First-principles data

Crystal; Symmetry; System; Functional; Result
sinoite (disilicon dinitride oxide); -; Pt substitutional on Si; DFT-r2SCAN; "shortest Pt–N bond length, q = -1 1.99 angstrom; displacement of Pt from the lattice site in charge state -1 0.45 angstrom; shortest Pt–N bond length, q = -3 2.04 angstrom; displacement of Pt from the lattice site in charge state -3 0.73 angstrom; shortest Pt–O bond length, q = -4 2.06 angstrom; displacement of Pt from the lattice site in charge state -4 0.83 angstrom"
diamond cubic silicon; Fd-3m, #227; Fe in an interstitial position; DFT-HSE06; "shortest Fe–Si bond length, q = +1 2.41 angstrom; shortest Fe–Si bond length, q = 0 2.36 angstrom"